{"formula": "reaction Ru(PhEt)* → Ru(cyclo[C(CHCH3)CHCHCHCHCH])* + H* on Ru(0001)", "case": "PhEt: ethylbenzene", "xc": "harmonic transition-state theory on optB88-vdW//rev-vdW-DF2", "remark": "the same calculation in rev-vdW-DF2 missed its lab check on barriers", "log10 of the forward rate constant in s⁻¹ (200 °C)": 4.7, "log10 of the forward rate constant in s⁻¹ (300 °C)": 6.1, "log10 of the forward rate constant in s⁻¹ (400 °C)": 7.1, "log10 of the backward rate constant in s⁻¹ (300 °C, per site at unit coverages)": 2.8}
{"formula": "a-InGaZnO4 (low density, 5.53 g/cc)", "case": "O atom (neighbours Zn at 1.91 Å (which has 4 O), Zn at 2.04 Å (5 O), Zn at 2.06 Å (4 O), In at 2.14 Å (6 O)), quenched structure 1, no defects", "xc": "HSE06 ΔSCF on r²SCAN geometries", "remark": "not checked against measurements; a learned potential made the glass", "core-level O 1s binding-energy shift (relative to its element's mean in the defect-free film) [eV]": 0.16}
{"formula": "amorphous SiO2 with 4.1 OH per 100 Å² of surface", "case": "bis(ethylcyclopentadienyl)ruthenium adsorbed on a full inhibitor layer of methanesulfonic acid (bound by MeSO3H + OH* → CH3SO3* + H2O; 3.4 per nm²), less one molecule per cell,, surface cell area 1.45 nm²", "xc": "r²SCAN+rVV10", "remark": "one patch of a glass that a learned potential made; the slab has a lower form", "shortest distance from the molecule's C to an inhibitor's H [Å]": 2.58, "height of the precursor's Ru above the undisturbed layer's top heavy atom [Å]": 1.3, "net Bader charge of the adsorbed molecule [e]": 0.02}
{"formula": "diamond cubic silicon", "sg": "No. 227", "case": "Re_i, net magnetization 0 μB (q = +1), 1 μB (q = 0)", "xc": "DD-r²SCAN", "transition level above valence band (+1/0) [eV]": 0.71, "transition level below conduction band (+1/0) [eV]": 0.44, "measured": "Si (Fd-3m): defect level below the conduction band = 0.35 eV (for Re, donor, interstitial, DLTS)"}
{"formula": "m-hafnium oxide", "case": "V_O-V_O pair, charge +1, spin 1/2, on the O site with 4 Hf at a mean 2.20 Å and the O site with 3 Hf at a mean 2.08 Å, about C1 symmetry, nucleus: Hf with 6 O at 2.03 to 2.22 Å, with the most spin", "xc": "r²SCAN on HSE06 geometries", "net spin on the atom (in its Voronoi cell) [electrons]": 0.228}
{"formula": "MoCl2 adsorbate on Mo(321)", "xc": "r²SCAN+rVV10//rev-vdW-DF2", "remark": "the same calculation in rev-vdW-DF2 missed its lab check; some starts fell apart, so it may be short-lived", "formation energy (against Mo(s), HCl(g) and H2(g)) [eV]": -4.19}
{"formula": "La2CCl", "sg": "No. 166", "case": "geometry optimized at the r²SCAN level", "xc": "r²SCAN+SOC + Boltzmann transport with a constant mean free path", "remark": "the same calculation in r2SCAN missed its lab check; so anisotropic that a polycrystal's value can lie far from the mean", "ordinary weak-field Hall coefficient at 295 K (negative if electron-like) (field along a) [×10⁻¹⁰ m³/C]": -2.93, "ordinary weak-field Hall coefficient at 295 K (negative if electron-like) (field along c) [×10⁻¹⁰ m³/C]": -4.84, "ordinary weak-field Hall coefficient at 295 K (negative if electron-like) (averaged over directions) [×10⁻¹⁰ m³/C]": -3.57}